formula, system, theory, remark, base-10 logarithm of the gas permeability of that cell in mol/(m·s·Pa) at 25 °C in the dilute limit, base-10 logarithm of the gas permeability of that cell in mol/(m·s·Pa) at 200 °C in the dilute limit, base-10 logarithm of the gas permeability of that cell in mol/(m·s·Pa) at 400 °C in the dilute limit, base-10 logarithm of the gas permeability of that cell in mol/(m·s·Pa) at 900 °C in the dilute limit
densified amorphous SiO2, "one NO molecule, at one cell's bottleneck, in a ring of 8 Si and 8 O atoms, centred 1.68 Å from the nearest atom of the undisturbed glass, closest contact N to O 2.36 Å", transition-state theory on r2SCAN+rVV10, not checked against measurements; the glass is a bond-switching model; the search can miss sites where the gas takes an electron or reacts; a lower path may be missing; uncertain by an order of magnitude or more; a real film may be far more permeable, -39.2, -30.6, -26.1, -21.5